Simulation summary

Calculations on the La_{Hf}-Sc_{Hf} complex in HfO4Zr [Pc] (polar orthorhombic phase, Hf and Zr in alternate (001) planes, charge -1, spin 1/2, about C1 symmetry, nucleus: O with 1 O at 2.08 Å, 1 Zr at 2.09 Å, 1 Sc at 2.10 Å and 1 La at 2.31 Å, with the most spin) with DD-PBE0 on HSE06 geometries (remark: this charge is never the stable one) yield a Fermi contact hyperfine coupling a_iso of ¹⁷O of -59.8 MHz, an anisotropic ¹⁷O hyperfine coupling constant b (A∥ = a + 2b) of -85.0 MHz, a ¹⁷O nuclear quadrupole coupling e²Qq/h of -8.90 MHz and an atomic spin population (Voronoi partitioning) of 0.522 electrons.